HSE06 on r²SCAN geometries predicts that an O atom (bonded to 2 Ga and 1 Zn; 2.83 Å from the defect) at an O vacancy holding two H (charge +2; as one H on metal and a hydroxyl; the missing O was bonded to 1 In, 1 Ga and 1 Zn; nearest metals Ga at 1.8 Å, In at 2.4 Å, Zn at 2.5 Å, Zn at 3.0 Å and Ga at 3.6 Å) in amorphous form of InGaZnO₄ (remark: such values missed their lab check; a learned potential made the glass) has a quadrupole coupling C_Q of ¹⁷O of 5.01 MHz.